When CuGaGeZr [P4/nmm] is calculated with r2SCAN meta-GGA, the shortest Cu–Ge bond length is 2.53 angstrom, the smallest gallium–gallium separation d$_{min}$ is 2.71 angstrom and the shortest Zr–Ge bond length is 2.77 angstrom.